First-principles data

[HSE06 hybrid DFT] RbCuGe2 (space group P42/mmc) (remark: doubtful: two programs disagree under PBEsol): volume = 47.2 Å³/atom
[PET-OMat-S (machine-learned potential)] CaCdMg4Cu4 (space group P-1): volume = 19.4 Å³/atom